First-principles data

compound & symmetry & functional & minimum optical phonon frequency ω_min at the Γ point (imaginary modes negative) [cm^-1] \\
\hline
CuLu2La & P4mm & BEEF-vdW & 74.78 \\